Calculated properties

With DFT (r2SCAN), we obtain for nitrogen incorporated on the oxygen sublattice neighboring an oxygen-site vacancy in c-In2O3 (net charge +1 e) (remark: such values missed their lab check, which had only other elements) an initial-state In 3d binding-energy shift from the perfect crystal (one atom 1.8 Å from the defect's centre, the lower in value of 2 sorts there) of 0.35 eV, an initial-state In 3d binding-energy shift from the perfect crystal (one atom 1.8 Å from the defect's centre, the higher in value of 2 sorts there) of 0.52 eV, an initial-state In 3d binding-energy shift from the perfect crystal (one atom 3.0 Å from the defect's centre) of 0.21 eV, an initial-state In 3d binding-energy shift from the perfect crystal (one atom 3.1 Å from the defect's centre) of 0.14 eV, an initial-state In 3d binding-energy shift from the perfect crystal (one atom 3.3 Å from the defect's centre) of 0.79 eV and an initial-state In 3d binding-energy shift from the perfect crystal (one atom 3.4 Å from the defect's centre) of 0.90 eV.